DFT results

| Crystal | Space group | Method | Calculated band gap [eV] |
|---|---|---|---|
| Hg2STe | P3m1 | PBEsol+D3(BJ) | 0.00 |